Simulation summary

polar o-phase (Pca21) Hf$_{0.5}$Zr$_{0.5}$O$_2$ (001) layer between two grounded Si-terminated CoSi$_2$ (001) contacts, 8 cation planes thick, ordered alloy, fluorite-type CoSi2 strained to fit the film, abrupt single-domain model, polarization counted from cubic fluorite, with 1/2 N added for each outermost cation at its top interface, at the bottom electrode by PBEsol with a finer k-mesh on r2SCAN+rVV10 geometries (remark: the same calculation in r2SCAN+rVV10 missed its lab check; the electrode is strained by up to 5.1%; includes any change in the interface's bonding) => change in electron Schottky barrier height on polarization reversal (P away from minus toward the electrode) -0.11 eV
(100) facet of HfF$_4$, ligand transfer F* + BCl3 → Cl* + BFCl2, which hands Cl to a top Hf atom (originally bonded to 6 F; already with 1 Cl in place of as many F), 1.52 nm² surface cell by rev-vdW-DF2//r2SCAN+rVV10 (remark: r2SCAN+rVV10 missed its lab check on barriers; a more strongly bound state lies off this path; no saddle was found) => overall barrier including desorption (largest rise from any state to a later one) 0.37 eV
hydroxylated m-ZrO$_2$($\bar{1}$11) slab with 4.5 bridge-bonded OH per nm² of surface, reacted CF2 (split into CHFO (with OH from the slab, on Zr) and F (on Zr)), coverage 0.75 × 10¹⁴ cm⁻² by r2SCAN on r2SCAN+rVV10 geometries (remark: other products may be lower) => vacuum level with the adsorbate relative to that of the adsorbate-free surface -0.39 eV
bare GaN(10-10), F atom (bonded to Xe) of intact adsorbed XeF2, coverage 1.01 per nm² by r2SCAN ΔSCF on r2SCAN+rVV10 geometries (remark: not checked against measurements; at best metastable, as a reacted form is lower; less sure, as electrons probably drifted into a level that the hole pulls down) => F 1s XPS chemical shift referenced to the F atom bonded to Xe in the free XeF$_2$ molecule -3.01 eV, final-state contribution to the F 1s core-level shift relative to F bonded to Xe in gas-phase XeF$_2$ -3.69 eV
baddeleyite-type HfO$_2$, Ba-W pair (BaHf–WHf), charge -1, spin 1/2, about C1 symmetry, nucleus: W with 6 O at 1.76 to 2.11 Å, part of the defect and with the most spin by DD-PBE0 on HSE06 geometries (remark: transition-metal guests' couplings missed their lab check; much of the isotropic part may be the PAW potential's error; the PAW potential made test molecules' isotropic parts too large; the orbital term is left out, and may be large; the isotropic part lacks core polarization) => isotropic component of the ¹⁸³W hyperfine interaction -201 MHz
a bilayer of ZrSSe (Se-Zr-S from the bottom) on ZrSe2 sliding from AbC AbC to AbC BcA stacking, sites lettered from the bottom, anions in capitals, strained to a common lattice by rev-vdW-DF2 (remark: not checked against measurements) => lattice constant 3.740 Å, change in electrostatic potential difference across the slab (vacuum above minus vacuum below) -1.6 mV, 2D ferroelectric polarization (half the magnitude of the out-of-plane dipole change per area on switching) 0.007 pC/m
Si, Ge-Cu pair ($\mathrm{Ge_{Si}}$–$\mathrm{Cu_{i}}$), total magnetic moment 0 μB for q = +1 and 1 μB for q = 0 by DD-r2SCAN (remark: such values missed their lab check) => vertical emission energy for radiative electron capture at charge state +1 0.17 eV, vertical optical transition energy for electron ionization at q = 0 0.19 eV, vertical PL energy, valence band hole captured by the defect at q = 0 0.96 eV, vertical optical ionization energy, hole to the valence band, initial charge state +1 0.98 eV
Si-H bond breaking by aqueous OH⁻ etchant on silicon (Si(SiH$_3$)$_3$-H cluster model), 2 added explicit waters, c(etchant) = 1 mol/L, along the associative path by DLPNO-CCSD(T)/CBS//B3LYP-D4 plus ωB97M-V/SMD solvation (remark: this method missed its lab check; in ωB97M-V/SMD it lies below a neighboring minimum, so is no barrier from that side) => free energy of the H-transfer transition state TS3 relative to the isolated reactants at 25 °C 55.0 kJ mol⁻¹
H at an interstitial site in amorphous In-Ga oxide (In:Ga = 1:5 at. ratio), model 3 (180 atoms/cell) by DD-PBE0 + transition-state theory with r2SCAN prefactors (remark: a learned potential made the glass; the activation energy is too high, to judge by measurements) => Arrhenius pre-exponential of the diffusivity as log10(D$_0$ in cm²/s), q = +1, T = 100–400 °C -0.9
bare TiN(100), ordered monolayer of the carboxylic acid C8H8O2 (R-COOH → RCOO* + ½ H2, R = benzyl), 4.48 molecules per nm², 2 per cell by optB88-vdW on rev-vdW-DF2 geometries (remark: not checked against measurements; noisy by about 0.05 eV) => work function of the unfunctionalized surface 3.18 eV
H at an interstitial site in amorphous In-W oxide (In:W = 14:1 at. ratio), site average by HSE06 (remark: a learned potential made the glass; not checked against measurements; the RPA puts such levels lower in energy; single trapped electrons weren't searched, and may be lower in hybrids; some of its traps are shallow in r2SCAN, and may ionise in a larger cell) => (-/+) level's depth below the conduction band minimum -0.83 eV, thermodynamic transition level ε(+1/-1) measured downwards from the CBM, after any downhill hop in each charge state -0.84 eV
gas-phase ion-pair formation e⁻ + Pt(CO)3(PMe3) → Pt(CO)2(PMe3)⁻ + CO⁺ + e⁻ by PBE0-D3(BJ)//ωB97X-D3(BJ) (remark: not checked against measurements) => 0 K thermochemical threshold energy 14.25 eV
Si$_3$H$_8$* → SiH$_3$SiHSiH$_3$* + H* on Co/Si-terminated CoSi(100) with 1.9 Cp/nm² preadsorbed, surface cell area 1.56 nm² by harmonic transition-state theory on rev-vdW-DF2 (remark: this method missed its lab check on clean surfaces' barriers; an adsorbate has partly split; an adsorbed state may be short-lived; it may split as it lands) => log10 k$_f$(200 °C) in s⁻¹ 10.4, log10 k$_f$(300 °C) in s⁻¹ 11.0, log10 k$_f$(400 °C) in s⁻¹ 11.4
SiHCl$_3$ adsorbate on Si-terminated Mo$_3$Si(110) bearing 16.3 O atoms nm⁻², surface cell area 1.35 nm² by optB88-vdW//rev-vdW-DF2 (remark: the same calculation in rev-vdW-DF2 missed its lab check on clean surfaces; the surface itself rearranges; the layer rearranges into a lower form than its reference; the search may have missed a lower arrangement of the layer; may include a further rebuilding of the surface; it binds differently on the clean surface) => ΔE$_{ads}$ relative to the clean surface (positive = weaker adsorption) 0.02 eV
bixbyite In$_2$O$_3$, Mo-O pair ($\mathrm{Mo_{In}}$–$\mathrm{O_{i}}$), ground-state structure at each charge state q by HSE06 (remark: an unsure charge correction; not checked against measurements) => Ω$_{rel}$ for q = +3 with E$_F$ at the valence-band maximum 6.9 Å^3, V$_{rel}$ (q = +3, E$_F$ = CBM) 24.7 Å^3
amorphous In-Ga-O with In:Ga = 1:2, O atom (bonded to 1 In and 2 Ga; 3.00 Å from the defect) at interstitial H (charge +1; as a hydroxyl; nearest metals Ga at 2.3 Å, Ga at 2.4 Å, In at 2.5 Å, Ga at 3.0 Å and In at 3.0 Å) by LAK on r2SCAN geometries (remark: such values missed their lab check; a learned potential made the glass) => ¹⁷O NMR quadrupolar coupling parameter C_Q 4.72 MHz
low quartz (SiO$_2$), Ga-S pair (GaSi–SO), charge +2, spin 1/2, about C1 symmetry, nucleus: Ga with 4 O at 1.74 to 2.01 Å, part of the defect, 3.6 Å from the atom with the most spin by PBEsol on HSE06 geometries => ⁶⁹Ga nuclear quadrupole coupling eQV_zz/h 61.5 MHz, Voronoi atomic spin population ρ 0.001 electrons
Ti(OiPr)4 adsorbed on hydroxylated β-Ga2O3(010), with 5.8 terminal OH and 5.8 bridging OH per nm², adsorbed without dissociation, 0.49/nm² by RPBE-D3//r2SCAN+rVV10 (remark: not checked against measurements) => E$_{ad}$ (negative values indicate attraction to the surface) -1.51 eV
cubic SiC (F$\bar{4}$3m), Sc_Si substitutional defect at a 90° Shockley partial with C core, Burgers vector 1/6⟨112⟩, line along ⟨110⟩, glide plane (111), core structure: glide set, with the double-period reconstruction, one defect per 12.3 Å of line by r2SCAN => nearest-neighbor distance of Sc at the dislocation core, charge state 0 2.04 Å, net atomic charge of Sc at the dislocation core from Löwdin population analysis, charge state 0 1.04 e, Hirshfeld magnetic moment of Sc at the dislocation core in charge state 0 0.06 μB, distance from the dislocation core center to the most stable site, q = 0 0.6 Å, excess Voronoi volume of its most stable site in the clean dislocation core, for charge state 0 5.1 %
antiparallel CdCl$_2$/SnSe$_2$ heterobilayer with AbC AcB stacking (CdCl$_2$ on top), stacking notation starts at the bottom, capitals mark anions, common in-plane lattice imposed on the layers by LDA (remark: not checked against measurements) => valence band edge referenced to the upper vacuum level -5.993 eV, CBM energy referenced to the top-surface vacuum level -5.290 eV
a-InGaZnO (In:Ga:Zn = 3:2:1), In atom (bonded to 6 O; 3.72 Å from the defect) at an O vacancy holding one H (charge -1; as H on metal; the missing O was bonded to 1 In, 1 Ga and 1 Zn; nearest metals In at 1.7 Å, Ga at 1.8 Å, Ga at 2.7 Å, Ga at 3.1 Å and In at 3.7 Å) by HSE06 on r2SCAN geometries (remark: such values missed their lab check, which had only other elements; a learned potential made the glass; metals trap two of the electrons, and in HSE06 such forms are almost never as stable as charge +1; includes a lasting rearrangement of the glass) => QCC C_Q for In-115 128 MHz
diamond (C), substitutional Cr atom (CrC), q = -1, S = 1/2, n$_{def}$ = 1 × 10²⁰ cm⁻³, no scattering by free electrons or holes by HSE06 (partly with r2SCAN force constants) + T-matrix and Boltzmann transport (remark: the same calculation in r2SCAN missed its lab check on dopants that give free carriers; leaves out scattering by the defect's spin or reorientation; rough, as its electronic state depends on the k-points) => 200 K lattice thermal conductivity 1120 W/(m·K), 400 K lattice thermal conductivity 549 W/(m·K), 600 K lattice thermal conductivity 469 W/(m·K)
AlN (aluminum nitride), La substitutional on Al (LaAl), neutral charge state by HSE06 (partly with r2SCAN force constants) + T-matrix (remark: not checked against measurements; from a small supercell, whose images affect the defect strongly) => frequency of the lowest phonon-scattering resonance, sharp or broad, determined from scattering phase shifts 2.7 THz
tetragonal TiTaN$_2$ (titanium tantalum nitride) (I4$_1$/amd), vacancy-mediated migration of Cd, alloy with ordered site occupancy, diffusing atom at a N lattice site, forming a pair with a missing N atom by PBEsol on r2SCAN geometries (remark: the same calculation in r2SCAN missed its lab check) => activation energy of diffusion at a fixed vacancy concentration 1.73 eV
amorphous Ga-Zn-O with Ga:Zn = 5:1, Ga atom (with a share of the trapped electrons; neighbours O at 1.90, 1.91, 1.94 and 2.24 Å; nearest metal Ga at 2.76 Å; 1.72 Å from the defect) at an O vacancy with one H 2.4 Å away (charge -1; as H on metal; the missing O was bonded to 3 Ga; the metals nearest to the vacant site are Ga at 1.5 Å, Ga at 1.7 Å, Ga at 2.1 Å, Ga at 3.1 Å and Zn at 3.4 Å) by LAK ΔSCF on r2SCAN geometries (remark: not checked against measurements; a learned potential made the glass; metals trap two of the electrons; without the cell's charged background, about 0.2 eV higher per unit of positive charge) => XPS chemical shift ΔE$_b$ of the Ga 2p level relative to its mean in the defect-free film -0.40 eV
a-InGaZnO (In:Ga:Zn = 10:1:1), O atom (bonded to 4 In; 3.44 Å from the defect) at an O vacancy (charge +2; the missing O was bonded to 2 In and 1 Zn; nearest metals Zn at 1.7 Å, In at 2.5 Å, In at 2.6 Å, In at 3.4 Å and In at 3.5 Å) by r2SCAN (remark: such values missed their lab check; a learned potential made the glass; the sign means little, as η is near 1) => ¹⁷O NMR quadrupolar coupling parameter C_Q -1.80 MHz, electric field gradient asymmetry parameter 0.96
polar Pca2_1 Hf$_{0.5}$Zr$_{0.5}$O$_2$(001) slab between the (110) faces of two tungsten electrodes shorted together, 8 cation planes thick, ordered alloy, bcc W strained to fit the film, single domain, polarization counted from cubic fluorite, with Sn in place of all the outermost cations at its top interface, polarized toward the top interface by LDA on r2SCAN+rVV10 geometries (remark: not checked against measurements; an interface reacted) => out-of-plane electric field in the film (negative when opposite to the polarization) 3.7 MV/cm
the reaction NiCp(NO)* + H* → Ni(NO)* + CpH* on Si-terminated NiSi2(111) precovered with 7.8 H per nm², 1.15 nm² cell by harmonic transition-state theory on optB88-vdW//rev-vdW-DF2 (remark: the same calculation in rev-vdW-DF2 missed its lab check on clean surfaces' barriers; the layer rearranges into a higher form than its reference, and a lower one may exist; the surface itself rearranges; DFT didn't follow the whole path; may be too fast, as any rise to the separated fragments isn't counted) => log10(k$_f$/s⁻¹) at 200 °C, per site at unit coverages 5.7, log10(k$_f$/s⁻¹) at 300 °C, per site at unit coverages 6.9, log10(k$_f$/s⁻¹) at 400 °C, per site at unit coverages 7.8
wurtzite-type Ga$_{0.67}$Sc$_{0.33}$N(0001) capacitor with Hf-terminated HfN(111) electrodes at zero bias, monodomain ordered-alloy slab of 8 cation planes, minority cations forming zigzag chains, NaCl-structure HfN strained to be commensurate with the slab by PBEsol on r2SCAN+rVV10 geometries (remark: not checked against measurements; an interface reacted; sensitive to the k-mesh) => out-of-plane electric field in the film (negative when opposite to the polarization) -1.5 MV/cm
Mo((CH$_3$)$_3$CN)2(N(CH$_3$)$_2$)2* → Mo((CH$_3$)$_3$CN)2(CH$_3$NCH$_2$)(N(CH$_3$)$_2$)* + H* on Mo(321) with 9.0 NH/nm² preadsorbed, surface cell area 1.67 nm² by harmonic transition-state theory on rev-vdW-DF2 (remark: this method missed its lab check on clean surfaces' barriers; the layer rearranges into a higher form than its reference, and a lower one may exist; the search may have missed a lower arrangement of the layer; any barrier to entering the layer is left out; may be too fast, as any rise to the separated fragments isn't counted) => log10 of the reactive sticking coefficient at 300 °C, neglecting site blocking by the layer 0.0
amorphous InGaZnO4 of low density (5.53 g/cm³), 19 O atoms (those within 4 Å of the defect) at an O vacancy with one H 3.2 Å away (charge -1; as H on metal; the missing O was bonded to 3 In and 1 Ga; the metals nearest to the vacant site are Zn at 1.4 Å, In at 1.8 Å, In at 2.3 Å, Ga at 3.0 Å and Ga at 3.5 Å) by r2SCAN (remark: not checked against measurements; a learned potential made the glass; metals trap two of the electrons, and in HSE06 such forms are almost never as stable as charge +1; includes a lasting rearrangement of the glass; without the cell's charged background, about 0.2 eV higher per unit of positive charge) => mean initial-state chemical shift in O 1s binding energy with respect to the same sites in the defect-free host -0.01 eV
clean rutile TiO$_2$(110), ordered monolayer of the carboxylic acid C12H25NO2 (R-COOH → RCOO* + H*, R = 11-aminoundecyl, H* on a surface anion), 5.23 molecules per square nanometre, with 2 in the computational cell by rev-vdW-DF2 (remark: sensitive to the slab's thickness; not every molecule is bonded to the surface; protons moved, so the layer isn't quite the equation's product) => number of gauche defects in the chains 0 per cell, average number of molecule–surface bonds 1 per molecule, average adsorbate–substrate bond length d(O–Ti) 2.06 Å